Computed values

## CaGeN2 (110) on top of RbTmO2 (10-14)
r²SCAN+rVV10 results
interfacial work of separation: 1.38 J/m²
shortest interfacial contact distance: 1.93 Å
interfacial dipole: 1.90 eV

## Pt3Te4 (0001) contact to KLuS2 (0001)
r²SCAN+rVV10 with HSE06 band edges results
remark: this method failed a lab check: a barrier's change between two metals on one substrate
φBn: 3.06 eV
φBp: 0.223 eV

## InxGa1−xSb (x = 0.125)/Al0.25Ga0.75As0.3125Sb0.6875 interface grown on GaAs0.1875Sb0.8125(110)
HSE06+SOC results
barrier height for holes going from In0.125Ga0.875Sb to Al0.25Ga0.75As0.3125Sb0.6875: 0.374 eV
calculated bandgap of In0.125Ga0.875Sb: 0.528 eV

## Ru4Si3 (010) on top of CaPtF6 (01-12)
r²SCAN+rVV10 results
remark: this method failed a lab check: work of separation
interfacial work of separation: 0.812 J/m²

## SrGeTeO6 (11-22) grown on Mg2Ge (111)
r²SCAN+rVV10 with HSE06 band edges results
barrier height for holes going from SrGeTeO6 to Mg2Ge: -3.96 eV
barrier height for electrons going from Mg2Ge to SrGeTeO6: 0.860 eV

## PtGe2 (110) on top of LaP (100)
r²SCAN+rVV10 results
remark: this method failed a lab check: work of separation
interfacial work of separation: 1.51 J/m²

## Ga2GeO5 (Pnnm, No. 58)
HSE06 results
smallest vertical energy difference, up to 5 eV, between the electron band and the next band near the conduction band edge in HSE06: 2.75 eV

## MoxW1−xTe2 (x = 0.5)/ZrNCl bilayer
r²SCAN+rVV10 with HSE06 band edges results
barrier height for electrons going from ZrNCl to Mo0.5W0.5Te2: 0.959 eV

## PtSb (10-11) on top of YCuO2 (10-10)
r²SCAN+rVV10 results
remark: this method failed a lab check: work of separation
interfacial work of separation: 0.970 J/m²

## Ti2AlC (0001) on top of V3Si (111)
r²SCAN+rVV10 results
interfacial work of separation: 3.79 J/m²
shortest interfacial contact distance: 2.41 Å
interfacial contact potential: 0.492 eV

## Li on top of CdSe (10-10)
r2SCAN results
interfacial energy γ: -3.74 J/m²

## tetragonal GeO2 (100) grown on HgCdTe2 (100) [zincblende (110)]
r²SCAN+rVV10 with HSE06 band edges results
barrier height for holes going from GeO2 to HgCdTe2: -3.93 eV
barrier height for electrons going from HgCdTe2 to GeO2: -0.614 eV

## Al (100) contact to CdGeAs2 (110)
r²SCAN+rVV10 with HSE06 band edges results
remark: this method failed a lab check: a barrier's change between two metals on one substrate
φBn: -0.114 eV
φBp: 0.568 eV

## Ta4Co4Si7 (I4/mmm)
r2SCAN results
adhesion work on the Ru(0001) surface (r2SCAN meta-GGA): 4.47 J/m²
wetting ratio Wad/2γ with Ru(0001) (r²SCAN): 0.794

## TiAl on top of AlP (110)
r²SCAN with HSE06 band edges results
remark: this method failed a lab check: a barrier's change between two contacts on one III–V crystal; this method failed a lab check: a barrier's change between two nitrides or other such compounds on Si or Ge
φBn: 0.451 eV
φBp: 1.81 eV

## Ti6AlSi (P-6m2, No. 187)
r2SCAN results
cell volume per atom: 16.0 Å³/atom